With MS2, we obtain for Rh2 Ru1 Ti3 (P4/mmm) (remark: doubtful: it includes the strain energy of another functional's geometry) a formation energy of -0.8 eV atom⁻¹.
With MACE-MPA-0 (machine-learned potential), we obtain for C3 Pb1 Si3 Sn1 (Pm) a formation energy of 0.4 eV atom⁻¹.
Calculations on Cd2 O3 Zn1 (Cc) with DFT (r2SCAN) yield a formation energy of -1.3 eV atom⁻¹.
Calculations on AgGaSn2 (P4/mmm) with optPBE-vdW yield a formation energy of 0.1 eV atom⁻¹.